La2O3 (lanthanum(III) oxide) (P-3m1, No. 164), migration of the vanadium interstitial, hexagonal, +5 charge state by r2SCAN (remark: The lowest form's or the saddle's largest moves, in the smaller cell and then in HSE06, add up to over 0.8 Å, so HSE06's value is less sure) → migration barrier within the (0 0 1) plane 1.29 eV, upper bound on the 3D migration barrier 2.72 eV
ZnO (zinc(II) oxide), migration of the platinum interstitial, neutral by r2SCAN → migration barrier within the (0 0 1) plane 1.29 eV, upper bound on the 3D migration barrier 1.34 eV
SiO2 (silicon dioxide), migration of the boron interstitial, α-quartz, +3 charge state by HSE06 (remark: this method missed its lab check) → Em along [0 0 1] 0.75 eV
GaN, Sn migration by the interstitial mechanism, wurtzite, charge +2 by HSE06 (remark: this method missed its lab check) → migration energy within the (0 0 1) plane 1.35 eV